First-principles data

[r²SCAN ΔSCF on r²SCAN+rVV10 geometries] bare Ir(111), Ti atom (in C4H12N2Ti; bonded to 2 N, and to 3 Ir of the surface) of the adsorbed product of the step Ti(NMe2)3* → Ti(NMe2)2* + NMe2* (earlier: Ti(NMe2)4 dissociates at its bond to NMe2), coverage 0.98 per nm² (remark: not checked against measurements; the product may have lower forms; less sure for a transition metal in a compound): core-level Ti 2p3/2 binding-energy shift (relative to Ti bonded to 4 N in gaseous Ti(NMe2)4, after adding the adsorbate-free surface's work function) = -0.40 eV, initial-state part of the Ti 2p3/2 shift (relative to Ti bonded to 4 N in gaseous Ti(NMe2)4, after adding the adsorbate-free surface's work function) = 2.32 eV, final-state (screening) part of the Ti 2p3/2 shift (relative to Ti bonded to 4 N in gaseous Ti(NMe2)4, after adding the adsorbate-free surface's work function) = -2.72 eV
[LAK on r²SCAN geometries] amorphous InGaZnO_x (In/Ga/Zn molar ratio 2/3/1), O atom (bonded to 1 In, 1 Ga and 1 Zn; 2.82 Å from the defect) at an O vacancy holding one H (charge -1; as H on metal; the missing O was bonded to 3 In; nearest metals In at 1.8 Å, In at 2.3 Å, In at 2.5 Å, Zn at 2.9 Å and Ga at 3.0 Å) (remark: such values missed their lab check; a learned potential made the glass; metals trap two of the electrons, and in HSE06 such forms are almost never as stable as charge +1): ¹⁷O C_Q = 2.77 MHz
[r²SCAN molecular dynamics] indium gallium zinc oxide (InGaZnO4), PKA on the O sublattice, Ga/Zn-ordered layered cell with b shortest and c longest, coordinated by 2 Ga and 2 Zn, 182-atom cell, 0 K, kick direction [1 -0.3 -0.75], 42° off the closest bond direction, missing the O atom 2.6 Å downrange by 0.3 Å: peak displacement of the struck atom (11.9 eV recoil) = 1.37 Å, peak displacement of the struck atom (14.3 eV recoil) = 1.98 Å, peak displacement of the struck atom (17.2 eV recoil) = 3.39 Å, peak displacement of the struck atom (20.6 eV recoil) = 2.62 Å
[PBEsol + transition-state theory with r²SCAN vibrations] Ti adatom on Si/Ti-terminated C54 TiSi2(100), unreconstructed (1×1) termination, lattice setting a < b < c (remark: the same calculation in r2SCAN missed its lab check on pure metals' adatoms; a lower path may exist; may depend on the cell's size; uses lower magnetic states in which it wasn't relaxed; this ideal face wouldn't be stable in equilibrium; the path runs obliquely to this direction): log10 of the defect diffusion coefficient in cm²/s at 300 °C perpendicular to [0-11] = -18.3, log10 of the mass-transfer surface diffusivity δs·Ds in cm^3/s across [0-11] at 100 °C, stoichiometric composition = -39.5, log10 of the mass-transfer surface diffusivity δs·Ds in cm^3/s across [0-11] at 300 °C, stoichiometric composition = -29.2, log10 of the mass-transfer surface diffusivity δs·Ds in cm^3/s across [0-11] at 400 °C, stoichiometric composition = -26.4